DFT results

[r²SCAN] Mg2AsN3 [Cmc21], +1.12% shear strain between [100] and [001]: E_onset (α = 10 μm⁻¹) = 4.603 eV, reflectivity at 589 nm = 13.89 %, 589 nm refractive index = 2.188, extinction coefficient k at 589 nm = 0.000, 193 nm refractive index = 2.595, extinction coefficient k at 193 nm = 0.853
[MACE-MPA-0 (machine-learned potential)] Sm-Ag-Zn compound SmAg2Zn [C2/c, monoclinic]: atomic volume = 21.0 Å³/atom
[PBEsol] Mg-Sc-Co compound Mg2Sc2Co [I4/mmm, tetragonal]: density of electronic states g(E) within roughly 0.2 eV on either side of the Fermi level = 0.601 states/eV per atom, spin polarisation in the vicinity of the Fermi level = -0.69 %, polycrystalline shear modulus in the Voigt-Reuss-Hill approximation = 23.40 GPa, VRH-averaged elastic modulus E = 61.68 GPa, stiffness matrix element C11 = 115.6 GPa, stiffness matrix element C12 = 24.63 GPa
[r²SCAN] Ti3Pd2NiGa2Al [Amm2]: atomic volume = 14.9 Å³/atom